First-principles data

Q: What does r²SCAN with half a core hole give for an O atom (neighbours In at 1.97 Å (which has 4 O), Zn at 2.01 Å (4 O), In at 2.07 Å (5 O)) in low-density amorphous InGaZnO4 (5.24 g/cm³) (pristine, quenched model 7, 1 eV broadening, energies calibrated against the measured ZnO peak) (remark: such values missed their lab check; a learned potential made the glass)?
A: The O K-edge absorption onset at a cross section of 0.25 Mb is 530.72 eV, the centre of gravity of the oxygen K-edge X-ray absorption spectrum over 528–548 eV is 538.78 eV, the position of the 1st of 3 absorption peaks at the O K edge is 532.4 eV, the O K-edge XAS peak position (peak 2 of 3) is 538.5 eV and the O K-edge XAS peak energy E_peak (3rd of 3) is 546.8 eV.

Task: estimate the r²SCAN with half a core hole result for an O atom (neighbours In at 2.12 Å (which has 6 O), In at 2.15 Å (4 O), In at 2.22 Å (6 O), In at 2.33 Å (5 O); 2.38 Å from the defect) at an O vacancy (charge 0; the missing O was bonded to 4 In; nearest metals In at 1.6 Å, In at 1.9 Å, In at 2.0 Å, In at 2.7 Å and In at 3.6 Å) in amorphous indium gallium zinc oxide with an atomic ratio of In:Ga:Zn = 4:1:1 (1 eV smearing, energy calibration from the experimental ZnO peak position) (remark: such values missed their lab check; a learned potential made the glass).
Answer: O K-edge absorption onset at a cross section of 0.25 Mb 530.55 eV, centre of gravity of the oxygen K-edge X-ray absorption spectrum over 528–548 eV 538.25 eV, position of the 1st of 2 absorption peaks at the O K edge 533.2 eV and O K-edge XAS peak position (peak 2 of 2) 539.2 eV

Q: What does LAK with a full core hole on r²SCAN geometries give for an O atom (neighbours Ga at 1.89 Å (which has 4 O), Ga at 1.90 Å (5 O), In at 2.33 Å (6 O), In at 2.48 Å (6 O)) in amorphous indium gallium zinc oxide with an atomic ratio of In:Ga:Zn = 2:1:2 (pristine, quenched model 7, 1 eV broadening, energies calibrated against the measured ZnO peak) (remark: such values missed their lab check; a learned potential made the glass)?
A: The O K-edge absorption onset at a cross section of 0.25 Mb is 532.54 eV, the centre of gravity of the oxygen K-edge X-ray absorption spectrum over 528–548 eV is 538.31 eV, the position of the 1st of 3 absorption peaks at the O K edge is 534.4 eV, the O K-edge XAS peak position (peak 2 of 3) is 537.8 eV and the O K-edge XAS peak energy E_peak (3rd of 3) is 541.0 eV.

Task: estimate the r²SCAN with half a core hole result for an O atom (neighbours Ga at 1.96 Å (which has 4 O), Ga at 1.97 Å (4 O), In at 2.17 Å (4 O); 2.24 Å from the defect) at an O vacancy (charge +2; the missing O was bonded to 3 In and 1 Ga; nearest metals Ga at 2.0 Å, In at 2.3 Å, In at 2.7 Å, In at 2.8 Å and In at 3.1 Å) in a-InGaO (In:Ga = 3:1) (1 eV smearing, energy calibration from the experimental ZnO peak position) (remark: such values missed their lab check; a learned potential made the glass).
Answer: O K-edge absorption onset at a cross section of 0.25 Mb 531.76 eV, centre of gravity of the oxygen K-edge X-ray absorption spectrum over 528–548 eV 538.36 eV, position of the 1st of 2 absorption peaks at the O K edge 534.5 eV and O K-edge XAS peak position (peak 2 of 2) 541.0 eV

Q: What does LAK with a full core hole on r²SCAN geometries give for the mean spectrum of 8 random O atoms in amorphous In-Ga oxide (In:Ga = 1:2) (defect-free, quenched sample 8, 1 eV broadening, energy scale calibrated to ZnO's measured peak) (remark: such values missed their lab check; a learned potential made the glass)?
A: The O K-edge absorption onset at a cross section of 0.25 Mb is 532.43 eV, the centre of gravity of the oxygen K-edge X-ray absorption spectrum over 528–548 eV is 538.74 eV, the position of the 1st of 2 absorption peaks at the O K edge is 534.6 eV and the O K-edge XAS peak position (peak 2 of 2) is 536.8 eV.

Q: What does r²SCAN with a full core hole give for an O atom (neighbours Ga at 1.82 Å (which has 4 O), Ga at 1.83 Å (4 O), Zn at 1.93 Å (4 O)) in a-GaZnO (Ga:Zn = 1:1) (pristine, quenched model 5, 1 eV broadening, energies calibrated against the measured ZnO peak) (remark: such values missed their lab check; a learned potential made the glass)?
A: The O K-edge absorption onset at a cross section of 0.25 Mb is 532.94 eV, the centre of gravity of the oxygen K-edge X-ray absorption spectrum over 528–548 eV is 538.71 eV, the position of the 1st of 2 absorption peaks at the O K edge is 536.6 eV and the O K-edge XAS peak position (peak 2 of 2) is 538.2 eV.

Q: What does r²SCAN with half a core hole give for the O atom (of those within 4 Å) whose 1s level changes most at an O vacancy (charge 0) in a-GaZnO (Ga:Zn = 1:5) (remark: such values missed their lab check; a learned potential made the glass; some sites include a lasting rearrangement of the glass)?
A: The O K-edge XAS onset energy averaged over 28 sites (at a cross section of 0.25 Mb, broadened by 1 eV, aligned to the experimental ZnO peak) is 531.73 eV, the O K-edge onset (σ = 0.25 Mb, 1 eV broadening, calibrated to expt. ZnO peak, min. of 28 sites) is 530.86 eV, the highest site-resolved O K-edge NEXAFS onset (28 sites, threshold of 0.25 Mb, spectra broadened by 1 eV and calibrated to the experimental peak of ZnO) is 532.63 eV, the SD (1σ) of the O K-edge XANES onset energy over 28 sites is 0.45 eV, the O K-edge absorption onset averaged over the 8 sites bonded to 1 Ga and 2 Zn (0.25 Mb threshold, 1 eV broadening, calibrated to the measured ZnO peak) is 531.71 eV and the O K-edge absorption onset averaged over the 6 sites bonded to 1 Ga and 3 Zn (0.25 Mb threshold, 1 eV broadening, calibrated to the measured ZnO peak) is 532.14 eV.

Task: estimate the r²SCAN with half a core hole result for an O atom (neighbours Ga at 1.85 Å (which has 4 O), Zn at 2.07 Å (5 O), Zn at 2.09 Å (4 O), Zn at 2.31 Å (5 O)) in a-GaZnO (Ga:Zn = 1:2) (pristine, quenched model 3, 1 eV broadening, energies calibrated against the measured ZnO peak) (remark: such values missed their lab check; a learned potential made the glass).
Answer: O K-edge absorption onset at a cross section of 0.25 Mb 531.89 eV, centre of gravity of the oxygen K-edge X-ray absorption spectrum over 528–548 eV 538.53 eV, position of the 1st of 3 absorption peaks at the O K edge 533.9 eV, O K-edge XAS peak position (peak 2 of 3) 535.8 eV and O K-edge XAS peak energy E_peak (3rd of 3) 541.6 eV